{"compound": "clean TiN(100) surface", "system": "C atom (in C4H12NSi; bonded to 2 H, N and C; one of 2 alike) of the adsorbed product of the step SiH2(NEt2)2 → SiH2(NEt2)* + NEt2*, coverage 0.86 per nm²", "method": "r²SCAN ΔSCF on r²SCAN+rVV10 geometries", "remark": "not checked against measurements; the program warned about the relaxation's electronic state; the product may have lower forms; the hole is probably overscreened in this small cell", "core-level C 1s binding-energy shift (relative to C bonded to 2 H, N and C in gaseous SiH2(NEt2)2, after adding the adsorbate-free surface's work function) [eV]": -1.33, "final-state (screening) part of the C 1s shift (relative to C bonded to 2 H, N and C in gaseous SiH2(NEt2)2, after adding the adsorbate-free surface's work function) [eV]": -1.73}
{"compound": "a single Pd adatom on Au(111)", "method": "transition-state theory on RPBE with r²SCAN+rVV10's prefactor", "remark": "the same calculation in r2SCAN+rVV10 missed its lab check on barriers", "rate per path of hopping in the easiest direction (25 °C) [s⁻¹]": 3.8e+10, "rate per path of hopping in the easiest direction (100 °C) [s⁻¹]": 8.7e+10}
{"compound": "Pd in place of one Ni atom 2.0 Å below the ferromagnetic Ni(111) surface", "method": "r²SCAN+rVV10 on rescaled rev-vdW-DF2 geometries", "remark": "the same calculation in rev-vdW-DF2 missed its lab check on pure metals", "substitution energy (Pd taken from solid Pd, Ni returned to ferromagnetic solid Ni) [eV]": 0.36, "segregation energy (from the like site 4.0 Å deep, negative if this site is favored) [eV]": 0.09}
{"compound": "HfO2", "space_group": "Pca2_1", "system": "complex formed by a nitrogen-on-oxygen substitution and a silicon-on-hafnium substitution, charge -1, at a 4-fold site of O, C1 symmetry, local vibrational mode: the 3rd highest of 3", "method": "DFT (r2SCAN)", "remark": "its lab check passed, but had no case like this; the structure may be metastable in r2SCAN; may lie within the host's longitudinal optical band", "harmonic wavenumber [cm-1]": 799}
{"compound": "single Co adatom on Cu(111) with Zr in a quarter of its top layer", "method": "transition-state theory on PBEsol with r²SCAN+rVV10's prefactor", "remark": "not checked against measurements; the adatom is metastable, as it's lower once it enters or rearranges the surface; functionals disagree on its spin; the added element's arrangement is assumed; the prefactor is assumed, and may be tenfold off", "rate per path of exchange with a surface atom (25 °C) [s⁻¹]": 8.7, "rate per path of exchange with a surface atom (100 °C) [s⁻¹]": 2000, "rate per path of exchange with a surface atom (250 °C) [s⁻¹]": 940000, "rate per path of exchange with a surface atom (400 °C) [s⁻¹]": 2.9e+07}
{"compound": "amorphous GaZnO_x (Ga/Zn = 1/1)", "system": "O atom (of a hydroxyl; neighbours Ga at 1.88 Å (which has 5 O), Zn at 2.02 Å (4 O); H at 0.994 Å; 0.99 Å from the defect) at interstitial H (charge +1; as a hydroxyl; nearest metals Zn at 2.2 Å, Ga at 2.3 Å, Zn at 2.4 Å, Zn at 2.6 Å and Ga at 2.6 Å), 1 eV broadening, energy scale calibrated to ZnO's measured peak", "method": "LAK with a full core hole on r²SCAN geometries", "remark": "not checked against measurements; a learned potential made the glass", "peak cross-section of the O K-edge absorption (the only peak) [Mb]": 1.57}
{"compound": "the gas-phase ligand exchange TiH3Br + SiH4 → TiH4 + SiH3Br", "method": "collision-limit rate theory on PBE0-D3(BJ)//ωB97X-D3(BJ)", "remark": "not checked against measurements; no saddle was found, and the real rate may be far lower", "log10 of an upper bound on the rate constant in cm³ molecule⁻¹ s⁻¹ (100 °C, high-pressure limit)": -27.6, "log10 of an upper bound on the rate constant in cm³ molecule⁻¹ s⁻¹ (200 °C, high-pressure limit)": -23.7, "log10 of an upper bound on the rate constant in cm³ molecule⁻¹ s⁻¹ (300 °C, high-pressure limit)": -21.2, "log10 of an upper bound on the rate constant in cm³ molecule⁻¹ s⁻¹ (400 °C, high-pressure limit)": -19.4}
{"compound": "amorphous Ga2O3", "system": "Ga atom (bonded to 5 O; 2.80 Å from the defect) at interstitial H (charge +1; as a hydroxyl; nearest metals Ga at 2.5 Å, Ga at 2.5 Å, Ga at 2.6 Å, Ga at 2.8 Å and Ga at 2.8 Å)", "method": "DFT (r2SCAN)", "remark": "such values missed their lab check; a learned potential made the glass", "quadrupole coupling C_Q of ⁷¹Ga [MHz]": 21.9, "field-gradient asymmetry η": 0.12}
{"compound": "F(ads) on the (Si,Ti)-terminated (0001) face of Ti5Si3", "system": "2.1 F atoms/nm², most stable site", "method": "rev-vdW-DF2", "remark": "not fully relaxed", "vibrational frequency of F in the fixed host (lowest of three modes) [cm⁻¹]": 269, "vibrational frequency of F in the fixed host (middle of three modes) [cm⁻¹]": 295, "vibrational frequency of F in the fixed host (highest of three modes) [cm⁻¹]": 303}
{"compound": "a-In2O3", "system": "In atom (neighbours O at 2.04, 2.07, 2.19, 2.19 and 2.30 Å; nearest metal In at 3.01 Å; 3.29 Å from the defect) at an O vacancy (charge +2; the missing O was bonded to 3 In; nearest metals In at 2.3 Å, In at 2.4 Å, In at 3.3 Å, In at 3.4 Å and In at 4.0 Å)", "method": "LAK ΔSCF on r²SCAN geometries", "remark": "not checked against measurements; a learned potential made the glass; includes a lasting rearrangement of the glass; without the cell's charged background, about 0.2 eV higher per unit of positive charge", "core-level In 3d binding-energy shift (relative to its element's mean in the defect-free film) [eV]": 0.28}
{"compound": "silicon substituting for aluminum at the coincidence interface of NiAl(110) with N-terminated wurtzite-type AlN(000-1)", "system": "one solute atom per 0.93 nm², matched at 8:11 surface cells, rotated by 12.4°, AlN strained by 3.7% and -2.7%", "method": "DFT (r2SCAN)", "remark": "not checked against measurements; an idealized interface, with no sites tried inside the AlN", "segregation energy from a substitutional site in bulk NiAl (negative if bound) (most stable site) [eV]": -0.37}
{"compound": "second intermediate in the aqueous cleavage of the Si-N bond of Si(OSiH3)(NH2)2-NHSiH3 (a cluster model of silicon oxynitride) by H3PO4 with H3O⁺", "system": "3 further explicit waters, etchant at 1 mol/L, its parts already together, associative path; at this point: adduct", "method": "ωB97M-V/SMD//B3LYP-D4", "Si-N Wiberg bond order (bond to the leaving group)": 0.69, "intrinsic atomic orbital charge on the central Si [e]": 1.75, "intrinsic atomic orbital charge on the leaving N [e]": -1.19}
{"compound": "hydrolysis of the Y–O bond in the Y2O3 cluster model YCl2(H2O)-OY(OH)2(H2O) by H2O in aqueous solution", "system": "3 further explicit waters, in pure water, hydrolysis", "method": "PBE0-D3(BJ)/SMD//B3LYP-D4", "remark": "this method missed its lab check; the change with temperature is unreliable; the metal has fewer neighbors than in many solids, so may react far more easily than its film; the metal may hold too few waters; ωB97M-V's barriers on metals are below measured ones; forms with a further bridge, which can be much lower, were left out", "log10 of the Eyring rate per bond in s⁻¹ (80 °C, in pure water)": 5.6, "log10 of the Eyring rate per bond in s⁻¹ (160 °C, in pure water)": 6.7}
{"compound": "rhombohedral perovskite AlLaO3", "system": "arsenic-on-lanthanum substitution", "method": "DD-RSH-CAM", "remark": "r2SCAN misplaces the host's 4f levels; the host's gap may be too wide", "transition level above valence band (+2/0) [eV]": 1.79, "transition level below conduction band (+2/0) [eV]": 4.62, "transition level above valence band (0/-1) [eV]": 4.92, "transition level below conduction band (0/-1) [eV]": 1.50, "transition level above valence band (-1/-2) [eV]": 5.30, "transition level below conduction band (-1/-2) [eV]": 1.12}
{"compound": "AlN", "system": "complex formed by a sulfur-on-nitrogen substitution and a zinc-on-aluminum substitution, charge +1, spin 1/2, about Cs symmetry, nucleus: N with 3 Al at 1.85 to 1.89 Å and 1 Zn at 1.91 Å, 3.36 Å from the atom with the most spin, mean of 2 alike", "method": "hybrid DFT (HSE06)", "principal ¹⁴N hyperfine value (smallest in size) [MHz]": -1.69, "principal ¹⁴N hyperfine value (middle in size) [MHz]": -1.74, "principal ¹⁴N hyperfine value (largest in size) [MHz]": 6.73, "core-polarization part of the isotropic ¹⁴N hyperfine coupling [MHz]": -2.71}
{"compound": "SiI3OCH3* decomposition to CH3O* and SiI3* over the Si-terminated (210) facet of HfSi (lattice parameters ordered b < c < a)", "method": "harmonic transition-state theory on rev-vdW-DF2", "remark": "this method missed its lab check on barriers; an adsorbate has partly split; the path may rise further; it probably has a faster way to split; only an estimate, as no saddle converged", "log10 of the forward rate constant in s⁻¹ (200 °C)": 10.3, "log10 of the forward rate constant in s⁻¹ (300 °C)": 10.5, "log10 of the forward rate constant in s⁻¹ (400 °C)": 10.7, "log10 of the backward rate constant in s⁻¹ (300 °C, per site at unit coverages)": 4.6}